| Crystal | Symmetry | Method | Remark | Net magnetic moment [μB per atom] |
|---|---|---|---|---|
| trigonal Bi2In2Te5 | P-3m1 | vdW-DF-cx | - | 0.0 |
| monoclinic Cu2LaO4 | C2/c | r²SCAN+U | the magnetic order is undecided | 0.1 |
| MnIn3 | P42/mnm | r²SCAN | - | 0.0 |
| tetragonal BCa3N3 | P4/mmm | r²SCAN | - | 0.0 |
| monoclinic ordered Cs0.4Li0.6Br | C2/m | r²SCAN+rVV10 | - | 0.0 |
| chalcopyrite CuGaS2 | - | r²SCAN | - | 0.0 |
| monoclinic F5Li2V | C2/c | r²SCAN+U | - | 0.0 |
| trigonal Bi2Se5Sr2 | P-3m1 | r²SCAN+rVV10 | - | 0.0 |
| titanite (CaO5SiTi) | C2/c | r²SCAN+rVV10 | - | 0.0 |
| rhombohedral AlAsSZn | R3m | r²SCAN | - | 0.0 |
| trigonal Ca2Cl2S | P-3m1 | r²SCAN | - | 0.0 |
| Pd5InAs | P4/mmm | r²SCAN | - | 0.0 |
| rhombohedral CdNi2O6Te | R3 | r²SCAN+U | - | 0.0 |
| cubic Cu7Ni | Fm-3m | r²SCAN | - | 0.0 |
| hexagonal CeGa3Pd2 | P6/mmm | r²SCAN+rVV10 | the magnetic order is undecided | 0.0 |
| Y2CuSe | R-3m | r²SCAN | the magnetic order is undecided | 0.0 |
| orthorhombic BaCoSi2 | Pmmn | r²SCAN | - | 0.0 |
| Hg2Zn2TeSe3 | C2 | r²SCAN+rVV10 | - | 0.0 |
| LiUO3 | R3c | r²SCAN | - | 0.0 |
| monoclinic B12H12Na2 | - | r²SCAN | - | 0.0 |
| orthorhombic Ni2PSi | Pmc2_1 | r²SCAN | - | 0.0 |
| monoclinic IrLa4O7 | C2/m | r²SCAN | the magnetic order is undecided | 0.0 |
| ZrTa2C3 | Immm | revTPSS | - | 0.0 |
| Na2CrF4 | P21/c | HSE06 | the magnetic order is undecided | 0.6 |